Simulation summary

GGA-PBEsol run on FeCoB₂ (#26) finished: net spin moment = 0.3 Bohr magnetons per atom
PW91 run on bcc Fe (Im-3m), (111) surface, 4.9 Å film finished: net spin moment = 2.7 Bohr magnetons per atom
optB86b-vdW run on H₄MnO₂Cl₂ (#12) (remark: not the ground state) finished: net spin moment = 0.6 Bohr magnetons per atom
r²SCAN run on K2MgNiF6 (P4/mmm) finished: net spin moment = 0.2 Bohr magnetons per atom